{"compound": "AuRhZn₂", "space_group": "Fm3̄m, cubic", "method": "r2SCAN meta-GGA", "ρ [g/cm3]": 12.53, "decomposition energy ΔEd (compound minus competing phases) [meV per atom]": 61, "cohesion energy [eV/atom]": 3.30, "electronic density of states at the Fermi level N(EF) [per eV per atom]": 0.53}